Simulation summary

1. Y2AsO2 [I4/mmm]: r2SCAN cell volume per atom 18 Å^3/atom
2. Mg4SSe3 [Pm-3m]: DD-r²SCANH calculated band gap 3.4 eV
3. ZnPdRhLi [F-43m]: WC (remark: without LO-TO splitting) highest-frequency Γ mode without LO–TO splitting 448 cm⁻¹
4. LaPtInGa2 [F222]: r2SCAN unit-cell edge length a 6.134 angstrom, b 6.142 angstrom, lattice constant c 11.08 angstrom, volumetric mass density 9.359 g/cm³, mean nearest-neighbor separation 2.717 angstrom, average distance between Pt and its 4 nearest neighbours 2.655 angstrom
5. Ir5V [Cmmm]: WC electronic DOS in a window of about ±0.2 eV centered on the Fermi energy 0.659 states/eV per atom
6. FrRb2H3 [P-3m1]: r2SCAN largest normal-mode wavenumber at the simulation cell's Brillouin-zone center 730.7 cm⁻¹
7. In3BP4 [R3m], lattice parameters set to Ga3BP4 values: HISS (remark: doubtful) calculated band gap 0.8 eV
8. NbTaV [Imma]: PBEsol cell volume per atom 17 Å^3/atom
9. Zn2HfO4 [Cmmm]: PBE0 Debye temperature (elastic) 421.9 K
10. NbTaCN [P-3m1]: HSE06 C33 726.9 GPa, C44 210.4 GPa, Poisson's ratio (Voigt–Reuss–Hill average) 0.229, longitudinal sound velocity v_l (polycrystalline) 7.367 km s⁻¹, S-wave velocity of the polycrystalline material 4.370 km s⁻¹, Debye temperature (elastic) 644.9 K
11. Mn2B2Si [Cmmm], biaxially strained by -2.4% in the (001) plane: r2SCAN electronic DOS in a window of about ±0.2 eV centered on the Fermi energy 0.403 states/eV per atom, strain energy 21.66 meV/atom, average in-plane normal stress (+ tensile, − compressive) -17.55 GPa
12. TiHgCu2Te4 [I-42m]: PBEsol ΔE_f -0.2 eV per atom
13. epsilon-iron, biaxially strained by -0.75% in the (11-20) plane: r2SCAN unit-cell edge length a 2.423 angstrom, lattice constant c 3.816 angstrom, volumetric mass density 9.498 g/cm³, mean nearest-neighbor separation 2.367 angstrom, shortest Fe nearest-neighbour distance 2.367 angstrom, longest Fe–neighbour distance in the first coordination sphere 2.446 angstrom [lab value: unstrained Fe (cubic): density 7.86 g/cm³ (293 K)]
14. In3AlAsSb3 [Cm]: HSE06 m_e* 0.04 m0
15. zinc hexafluorotitanate (ZnTiF6) [Fm-3m]: PBEsol+U Poisson's ratio (Voigt–Reuss–Hill average) 0.340, longitudinal sound velocity v_l (polycrystalline) 6.929 km s⁻¹, S-wave velocity of the polycrystalline material 3.409 km s⁻¹, Debye temperature (elastic) 466.3 K
16. Ga2CuAuO4 [P-6m2], at a pressure of 8 GPa: HSE06 calculated smallest direct gap 2.748 eV
17. YTiIrZn [F-43m]: PBEsol (remark: doubtful: the cell is unstable against strain in DFT) C11 177.8 GPa, C12 108.8 GPa, C44 -96.49 GPa
18. BeTe [F-43m], +1.12% shear strain between [110] and [001]: r²SCAN0 calculated smallest direct gap 5.285 eV [lab value: unstrained BeTe (F-43m): smallest direct gap 4.1 eV (298 K)]
19. AuPd [R-3m]: PBEsol (remark: doubtful: two programs disagree under PBEsol) cell volume per atom 16 Å^3/atom
20. GaHgSTe [P-3m1]: rVV10 cell volume per atom 27 Å^3/atom
21. Li2CsSb [R-3m]: PBEsol (remark: without LO-TO splitting) highest-frequency Γ mode without LO–TO splitting 386 cm⁻¹
22. scheelite-type PbWO4 [I41/a], started as I41/a: PBEsol lowest zone-centre optic mode frequency (negative when imaginary) 53.02 cm⁻¹, mean electronic dielectric constant ε_∞ 5.050, long-wavelength refractive index n_∞ averaged over polarisation directions 2.247, birefringence n_∥ − n_⊥ relative to the optic axis -0.071 [lab value: electronic permittivity 4.3 (single crystal, in the basal plane, 293 K, infrared reflectivity oscillator fit), refractive index 2.269 (stolzite, at 589 nm), size of the birefringence 0.08 (stolzite, at 589 nm)]
23. CdMgSi2Sb4 [I-4]: LDA ΔE_f 0.0 eV per atom
24. Ga5InNPSb4 [Pmm2]: PBEsol (remark: doubtful: the cell and its end members may not have kept one structure) ΔH_mix relative to In6NPSb4 (Pmm2) and Ga6NPSb4 (Pmm2) -30.51 meV/atom